First-principles data

compound & case & functional & remark & Fermi contact coupling A$_{iso}$ of ¹⁷O [MHz] & ¹⁷O HFC tensor principal value of least magnitude [MHz] & intermediate-magnitude ¹⁷O A-tensor principal component [MHz] & ¹⁷O hyperfine tensor eigenvalue of greatest magnitude [MHz] \\
\hline
amorphous indium gallium oxide with an atomic In:Ga ratio of 3:1 & O atom (neighbours In at 2.03 Å (which has 4 O), In at 2.07 Å (5 O), In at 2.20 Å (6 O); 2.48 Å from the defect) at an O vacancy (charge +1; the missing O was bonded to 2 In and 1 Ga; nearest metals Ga at 1.8 Å, In at 2.1 Å, In at 2.7 Å, In at 2.9 Å and In at 3.7 Å) & HSE06 on r2SCAN geometries & not checked against measurements; a learned potential made the glass; this form is never the stable one in HSE06 & -27.8 & -18.9 & -19.1 & -45.5 \\
amorphous InGaZnO4 (cooled at 3 K/ps) & O atom (neighbours Zn at 1.87 Å (which has 3 O), Ga at 1.94 Å (5 O), In at 2.16 Å (6 O), In at 2.56 Å (5 O); 2.57 Å from the defect) at an O vacancy (charge +1; the missing O was bonded to 2 In and 1 Zn; nearest metals Zn at 1.9 Å, In at 2.0 Å, In at 2.0 Å, Ga at 3.3 Å and Zn at 3.6 Å) & LAK on r2SCAN geometries & not checked against measurements; a learned potential made the glass; this form is never the stable one in HSE06 & -50.8 & -42.0 & -42.1 & -68.2 \\
amorphous mixed oxide of indium, gallium and zinc in the atomic proportions 1:2:1 & O atom (neighbours Ga at 1.80 Å (which has 3 O), Ga at 1.80 Å (4 O); 2.93 Å from the defect) at an O vacancy (charge +1; the missing O was bonded to 3 Ga; nearest metals Ga at 1.8 Å, Ga at 1.8 Å, Ga at 2.4 Å, Ga at 3.3 Å and Zn at 3.4 Å) & HSE06 on r2SCAN geometries & not checked against measurements; a learned potential made the glass; this form is never the stable one in HSE06 & -45.6 & -26.0 & -26.8 & -84.1 \\
amorphous mixed oxide of indium, gallium and zinc in the atomic proportions 1:1:2 & O atom (neighbours Zn at 2.01 Å (which has 4 O), In at 2.08 Å (4 O), In at 2.19 Å (6 O), In at 2.20 Å (6 O); 4.0 Å from the defect) at an O vacancy holding one H (charge 0; as H on metal; the missing O was bonded to 1 In and 2 Zn; nearest metals Zn at 1.8 Å, Zn at 2.2 Å, Zn at 2.8 Å, In at 3.0 Å and Zn at 3.3 Å) & DFT-r2SCAN & not checked against measurements; a learned potential made the glass; it may ionize in a larger cell; this form is never the stable one in HSE06 & -82.0 & -72.0 & -72.0 & -102 \\
amorphous In-Ga-Zn oxide (In:Ga:Zn = 1:3:6) & O atom (neighbours Zn at 1.89 Å (which has 4 O), Ga at 1.93 Å (3 O), Zn at 2.10 Å (4 O), Zn at 2.11 Å (5 O); 3.66 Å from the defect) at an O vacancy holding one H (charge 0; as H on metal; the missing O was bonded to 2 Ga and 1 Zn; nearest metals Ga at 1.8 Å, Zn at 2.0 Å, Ga at 2.4 Å, Zn at 2.5 Å and Zn at 3.1 Å) & DFT-r2SCAN & not checked against measurements; a learned potential made the glass; it may ionize in a larger cell; this form is never the stable one in HSE06 & -54.1 & -41.8 & -41.9 & -78.5 \\
amorphous gallium zinc oxide with an atomic Ga:Zn ratio of 1:1 & O atom (neighbours Ga at 1.87 Å (which has 4 O), Zn at 1.99 Å (3 O), Ga at 2.10 Å (5 O), Zn at 2.18 Å (4 O); 3.2 Å from the defect) at an O vacancy (charge +1; the missing O was bonded to 1 Ga and 3 Zn; nearest metals Zn at 1.9 Å, Zn at 2.0 Å, Zn at 2.1 Å, Ga at 2.1 Å and Ga at 3.2 Å) & LAK on r2SCAN geometries & not checked against measurements; a learned potential made the glass; this form is never the stable one in HSE06 & -47.5 & -39.8 & -40.0 & -62.7 \\
amorphous mixed oxide of indium, gallium and zinc in the atomic proportions 2:1:2 & O atom (neighbours Ga at 1.97 Å (which has 5 O), Ga at 2.07 Å (4 O), Zn at 2.14 Å (4 O), In at 2.14 Å (4 O); 2.35 Å from the defect) with the most spin in its sphere at an O vacancy (charge +1; the missing O was bonded to 1 In, 1 Ga and 1 Zn; nearest metals Ga at 1.7 Å, Zn at 1.9 Å, In at 2.1 Å, Zn at 3.3 Å and In at 3.4 Å) & HSE06 on r2SCAN geometries & not checked against measurements; a learned potential made the glass; this form is never the stable one in HSE06 & -109 & -91.0 & -93.0 & -141 \\
Ga$_2$O$_3$ (amorphous) & O atom (neighbours Ga at 1.82 Å (which has 3 O), Ga at 1.93 Å (5 O), Ga at 1.96 Å (6 O); 3.02 Å from the defect) at an O vacancy (charge +1; the missing O was bonded to 2 Ga; nearest metals Ga at 1.8 Å, Ga at 1.9 Å, Ga at 2.6 Å, Ga at 3.6 Å and Ga at 3.6 Å) & LAK on r2SCAN geometries & not checked against measurements; a learned potential made the glass; the structure isn't a minimum in HSE06; this form is never the stable one in HSE06 & -40.9 & -20.4 & -21.2 & -81.0 \\
amorphous In-Ga-Zn oxide (In:Ga:Zn = 5:1:6) & O atom (neighbours In at 2.09 Å (which has 5 O), In at 2.15 Å (6 O), In at 2.36 Å (5 O), In at 2.41 Å (5 O); 3.05 Å from the defect) at an O vacancy (charge +1; the missing O was bonded to 2 In and 2 Zn; nearest metals In at 2.0 Å, Zn at 2.0 Å, In at 2.5 Å, Zn at 2.7 Å and Zn at 3.1 Å) & LAK on r2SCAN geometries & not checked against measurements; a learned potential made the glass; it may ionize in a larger cell; this form is never the stable one in HSE06 & -92.0 & -85.0 & -86.0 & -105 \\
amorphous mixed oxide of indium, gallium and zinc in the atomic proportions 4:2:3 & O atom (neighbours Ga at 1.86 Å (which has 3 O), In at 2.10 Å (5 O), In at 2.32 Å (5 O), In at 2.54 Å (6 O); 2.24 Å from the defect) at an O vacancy (charge +1; the missing O was bonded to 2 In and 1 Ga; nearest metals Ga at 1.7 Å, In at 2.0 Å, In at 2.1 Å, In at 3.1 Å and Ga at 3.2 Å) & LAK on r2SCAN geometries & not checked against measurements; a learned potential made the glass; this form is never the stable one in HSE06 & -69.9 & -60.7 & -61.0 & -88.1 \\
amorphous mixed oxide of indium, gallium and zinc in the atomic proportions 1:3:2 & O atom (neighbours Ga at 1.90 Å (which has 3 O), Ga at 1.91 Å (4 O), Ga at 1.97 Å (4 O); 2.18 Å from the defect) at an O vacancy (charge +1; the missing O was bonded to 3 Ga; nearest metals Ga at 1.9 Å, Ga at 1.9 Å, Ga at 2.1 Å, Ga at 3.5 Å and Ga at 3.6 Å) & DFT-r2SCAN & not checked against measurements; a learned potential made the glass; this form is never the stable one in HSE06 & -88.0 & -78.0 & -79.0 & -106 \\
amorphous indium zinc oxide with an atomic In:Zn ratio of 1:5 & O atom (neighbours Zn at 1.97 Å (which has 4 O), Zn at 1.97 Å (4 O), Zn at 1.98 Å (4 O), Zn at 2.02 Å (4 O); 2.38 Å from the defect) at interstitial H (charge 0; as H on metal; nearest metals Zn at 1.7 Å, Zn at 1.7 Å, Zn at 2.6 Å, Zn at 2.8 Å and Zn at 2.9 Å) & DFT-r2SCAN & a learned potential made the glass; this form is never the stable one in HSE06 & -45.6 & -25.0 & -25.2 & -86.7 \\